DFT results

Task: estimate the r2SCAN result for Ta6FeAlGa (P-6, No. 174) (remark: doubtful: the cell and its end members may not have kept one structure).
Answer: energy of mixing from Ta6FeAl2 and Ta6FeGa2 in the P-62m structure 0.362 meV/atom